First-principles data

Formula; Symmetry; Functional; Result
AgHg₂I; R3m, #160; r2SCAN+rVV10 shifted to the HSE06 gap; "refractive index at long wavelengths 3.00; electronic permittivity 8.98; refractive index at 589 nm 3.04; birefringence at long wavelengths 0.097; birefringence at 589 nm 0.106; onset of direct absorption at 1 per μm 0.85 eV"
YAuTe₂; Cm, #8; r2SCAN+rVV10 shifted to the HSE06 gap; "refractive index at 589 nm (along b) 3.50; refractive index at 589 nm (at 8° from a) 3.80; refractive index at 589 nm (nearly perpendicular to the ab plane) 3.99"
CeNi₂Ge₂; I4/mmm, #139; DFT-r2SCAN; hydrostatic bulk modulus 111 GPa
ScMnRu; Imma; DFT-r2SCAN; "unscreened plasma energy of free electrons 3.74 eV; least unscreened plasma energy over polarisations 3.06 eV; lowest plasmon 9.18 eV; plasmonic quality −ε1/ε2 at 633 nm 0.04; sunlight absorbed by an opaque piece 39 %; daylight through a 10 nm film 19 %"
Ca₂Ir₂InGa₃; Cm, #8; DFT-r2SCAN; "reflectance (450 nm) 48 %; reflectance (550 nm) 52 %; reflectance (633 nm) 58 %; reflectance (650 nm) 59 %"
LaSc₂Ag₂; P4/mbm, #127; DFT-r2SCAN; net magnetic moment 0.20 μB per atom
Ba₃Sr₄Ca₄; C2/m, #12; DFT-r2SCAN; "mean Bader basin volume (Ba) 48.8 Å³; mean Bader basin volume (Sr) 42.1 Å³; mean Bader basin volume (Ca) 65.9 Å³"
Sc4ZnIn3; P4/mmm; DFT-r2SCAN; "electrons per atom (filled shells, In 5p) 2.5; band centre from the Fermi level (filled shells, In 5p) -2.59 eV"
CuAg₂Au; P4mm, #99; DFT-r2SCAN; "mean Bader charge (Cu) 0.25 e; mean Bader charge (Ag) 0.03 e; mean Bader charge (Au) -0.30 e"
Sc₁₃Ni₆In; R-3m, #166; DFT-r2SCAN; "permittivity at 633 nm (ε1) -1.3; permittivity at 633 nm (ε2) 22"
Sr₂Pd₂Ge; Fdd2, #43; DFT-r2SCAN; "field gradient Vzz (Sr) -6.80 ×10²¹ V/m²; field gradient's asymmetry (Sr) 0.74; quadrupole coupling size (Sr) 50.2 MHz; highest NQR line (Sr) 7.97 MHz; field gradient Vzz (Pd) -13.0 ×10²¹ V/m²; field gradient's asymmetry (Pd) 0.81"
RbAg₂PS₄; I-42m, #121; r2SCAN+rVV10; band centre from the valence band top (filled shells, S 3p) -3.41 eV
Pt₂InTe₃; P-3m1, #164; r2SCAN+rVV10; "width of hyperbolic range 0.00 eV; mean interband ε2 from 800 to 2500 nm 37"
Rb₂PaS₃; C2/m, #12; r2SCAN+rVV10; "energy above hull 0.0 meV/atom; cohesive energy 4.73 eV/atom; density 4.58 g/cm³; formation energy with spin-orbit coupling -1.765 eV/atom"
Sr₂CaNbO₆; C2/m, #12; DFT-HSE06; calculated band gap 0.11 eV
AgRh₂S₄; Fd-3m, #227; DFT-r2SCAN; states at the Fermi level 0.87 per eV per atom